Ba4ZnO in Cmcm by DFT (r2SCAN) -> density 3.89 g/cm3, energy relative to competing phases 53 meV/atom, cohesive energy E$_c$ 3.03 eV per atom, electronic DOS g(E$_F$) 0.57 per eV per atom
rhombohedral La$_2$Al$_2$Ge$_3$ in R$\bar{3}$m, #166 by DFT (r2SCAN) -> density 5.26 g/cm3, energy relative to competing phases 41 meV/atom, cohesive energy E$_c$ 4.48 eV per atom, electronic DOS g(E$_F$) 0.25 per eV per atom
orthorhombic CuPS in Pnma, #62 by rev-vdW-DF2 -> density 4.00 g/cm3, energy relative to competing phases -3 meV/atom
triclinic Dy$_{12}$Ge$_5$S$_{28}$ in P1, #1 by r2SCANh -> density 5.56 g/cm3, energy relative to competing phases 12 meV/atom [experimental value: Dy6Ge2.5S14 (alloy, hexagonal, P63): density 5.59 g/cm³ (calculated from X-ray cell)]